Simulation summary

[harmonic transition-state theory on rev-vdW-DF2] reaction Ru(C6H6)(chd)* → Ru(cyclo[CCHCHCHCHCH])(chd)* + H* on Ru(0001) precovered with 2.5 CN per nm², 1.59 nm² cell, chd: 1,3-cyclohexadiene (remark: this method missed its lab check on clean surfaces' barriers): log10(kf/s⁻¹) at 200 °C = 6.1, log10(kf/s⁻¹) at 300 °C = 7.3, log10(kf/s⁻¹) at 400 °C = 8.1, common logarithm of the rate constant of the back reaction in s⁻¹ per site, at 300 °C and unit coverages = -17.1
[harmonic transition-state theory on rev-vdW-DF2] H-transfer step from adsorbed CH3CH2CH to the Mo(110) surface, CH3CH2CH* → CH3CH2C* + H* (remark: this method missed its lab check on barriers): log10(kf/s⁻¹) at 200 °C = 12.0, log10(kf/s⁻¹) at 300 °C = 12.3, log10(kf/s⁻¹) at 400 °C = 12.5, common logarithm of the rate constant of the back reaction in s⁻¹ per site, at 300 °C and unit coverages = 4.9
[harmonic transition-state theory on rev-vdW-DF2] Si-transfer step from adsorbed SiSiSi to the Rh(211) surface, SiSiSi* → Si2* + Si* (remark: this method missed its lab check on barriers; an adsorbate's atoms are at most weakly bonded to each other; the barrier may be too low, as DFT didn't follow the whole path): log10(kf/s⁻¹) at 200 °C = 7.5, log10(kf/s⁻¹) at 300 °C = 8.4, log10(kf/s⁻¹) at 400 °C = 9.1, common logarithm of the rate constant of the back reaction in s⁻¹ per site, at 300 °C and unit coverages = 6.1